Computed values

Calculations on the hafnium zirconium boride HfZr2B6 [P-31m] with PBEsol yield a density of states within about 0.4 eV of the Fermi level of 0.097 states/eV per atom.
With r2SCAN, we obtain for In substituting for Al (14-fold site) in ScTiNi4Al2 [P4/mmm] (1 in 8) a density of states within about 0.4 eV of the Fermi level of 0.637 states/eV per atom.
Calculations on Sr2In intermetallic [P31m] with HSE06 yield a density of states within about 0.4 eV of the Fermi level of 0.713 states/eV per atom.
With PBEsol, we obtain for Zr on the Ti site in Ti2WNi intermetallic [Fm-3m] (1 in every 16 substituted) a density of states within about 0.4 eV of the Fermi level of 0.688 states/eV per atom.
With SOGGA, we obtain for Mg5Rh4Pt intermetallic [P4/mmm] a density of states within about 0.4 eV of the Fermi level of 0.643 states/eV per atom.
Calculations on a neutral interstitial C atom in zirconium rhodium germanide ZrRh6Ge4 [P-6m2] (33 atoms per supercell) with TASK yield a density of states within about 0.4 eV of the Fermi level of 0.393 states/eV per atom.
With r2SCAN, we obtain for Nb on the Mo site (site 2 of 2) in Mo2Ru3Co3 intermetallic [P-6m2] (1 in every 6 substituted) a density of states within about 0.4 eV of the Fermi level of 0.898 states/eV per atom.
Calculations on SnGeSi7C3 [Cm] with vdW-DF2 yield a density of states within about 0.4 eV of the Fermi level of 0.162 states/eV per atom.